tetragonal (P42/nmc) Hf0.75Zr0.25O2 with Ge on 3.12% of the cation sites, stress-free, one quasi-random Hf23Zr8GeO64 cell by LDA (remark: not checked against measurements) => shortest pseudocubic lattice parameter 5.008 Å, intermediate edge length of the pseudocubic cell 5.009 Å, longest pseudocubic lattice parameter 5.096 Å
4H-CSi, Sc atom occupying a Si lattice site complexed with a B atom occupying a Si lattice site, charge-state-specific ground-state geometry by HSE06 (remark: not checked against measurements) => change in defect formation energy at -1.5% volumetric strain under hydrostatic deformation, charge state 0 -13 meV, change in defect formation energy at +1.5% volumetric strain under hydrostatic deformation, charge state 0 2 meV, change in defect formation energy at -2% biaxial strain in the (001) plane for charge state 0 -122 meV, change in defect formation energy at +2% biaxial strain in the (001) plane for charge state 0 -65 meV, ΔE_form (-1% strain, uniaxial stress ∥ [100], q = 0, most stable orientation) -151 meV, ΔE_form (+1% strain, uniaxial stress ∥ [100], q = 0, most stable orientation) -105 meV